Calculated properties

fcc Ni, (111) face, 4.1 Å thin film by PBE -> mean nearest-neighbour distance 2.444 Å, film thickness t from the outermost nuclear positions 1.977 Å, minimum nearest-neighbour distance 2.444 Å
Si4Ge3C in P-43m, cubic by PBEsol -> a 5.249 Å
TaWS3Se in P3m1, Nb substituting for Ta, 1 in 4 by MACE-MPA-0 (machine-learned potential) (remark: doubtful: it includes the strain energy of another functional's geometry) -> ΔE_sub -0.06 eV
Ti5Si3C in P63/mcm, hexagonal, Zr on the Ti site (8-fold site), 1/20 substitution by PBEsol -> N(E) within ~0.4 eV of E_F 0.568 states/eV per atom
Si2CN4 in Aea2, orthorhombic, (100) face, 13.8 Å thin film by LDA -> electron affinity 3.31 eV
ordered Hf0.75Zr0.25Te0.75S0.5Se0.75 in Cm, monoclinic by PBE+D3(BJ) -> calculated VBM–CBM gap 0.00 eV
Mg2Cd in Cmcm, Zn substituting for Mg (next to 6 Cd and 6 Mg), 1 in 24 by r²SCAN (remark: doubtful) -> N(E) within ~0.4 eV of E_F 0.278 states/eV per atom
ordered Si0.5Ge0.5 in P-6m2, hexagonal, (11-20) face, film thickness: 5.9 Å, termination: H by PBE -> electron affinity 3.12 eV